Q: What does r²SCAN give for AgGa$_2$Pt$_3$ (P4/mmm)?
A: The formation energy from the elements is -0.46 eV atom⁻¹.